With LDA, we obtain for Cs2AgSbI6 (space group P4/mmm) (-2.25% uniaxial strain along [110]) a calculated VBM–CBM gap of 0.00 eV.
With WC, we obtain for NaAlH4 (space group I4_1/a, no. 88) ((001) plane strained biaxially by -4.5%) a calculated VBM–CBM gap of 4.23 eV.
In the lab, unstrained TiSi (Pnma) shows a band gap of 0 eV (metallic, no gap). Calculations on FeB-type TiSi (space group Pnma, no. 62) (-1% [001] uniaxial strain) with PBE yield a calculated VBM–CBM gap of 0.00 eV.
Calculations on ordered V5Sn1.5Si1.5 (space group P-62m, no. 189) ((10-10) plane strained biaxially by -2.4%) with PBEsol yield a calculated VBM–CBM gap of 0.00 eV.